First-principles data

r²SCAN+rVV10 gives the reaction MoCl5 → MoCl4* + Cl* (opening one of the surface's Si-O bonds) on a-SiO2 with 4.1 F/nm² (lateral cell area: 1.45 nm²) (remark: one patch of a glass that a learned potential made; the slab has a lower form) a length of the new Mo-O bond in the product of 1.85 angstrom and a length of the new Cl-Si bond in the product of 2.02 angstrom.